Calculated properties

At the DFT-r2SCAN level, ZrFeCoGa [F-43m] shows an E_form of -0.25 eV per atom.
At the DFT-r2SCAN level, AgIrSbO₆ [P3̄1c] shows an E_form of -0.89 eV per atom.
At the r²SCAN+rVV10 level, Tl4USe4 [C2/m] shows an E_form of -0.85 eV per atom.
At the DFT-r2SCAN level, TiAgIn [Cmcm] shows an E_form of -0.16 eV per atom.
At the DFT-r2SCAN level, K₂PuF₇ [C2/c] shows an E_form of -3.35 eV per atom.
According to r²SCAN+rVV10, MnSbSe₂Br [Pnma] has an E_form of -0.71 eV per atom.
At the DFT-r2SCAN level, Pd₃Ag [Cmmm] shows an E_form of -0.03 eV per atom.
At the DFT-r2SCAN level, Y₄Ni₂AlGe₄ [C2/m] shows an E_form of -0.84 eV per atom.